Calculated properties

[r2SCAN] F8Na2RbZr [P2/m, #10]: shortest F–F bond length = 1.95 Å, shortest Zr–F bond length = 2.02 Å, shortest Na–F bond length = 2.24 Å, shortest Rb–F bond length = 2.79 Å
[r2SCAN] MgPt2Ta [P4/mmm, #123]: shortest Mg–Pt bond length = 2.78 Å, shortest Ta–Pt bond length = 2.80 Å